S2Sn, 2D sheet by DFT (LDA) -> electron affinity 5.4 eV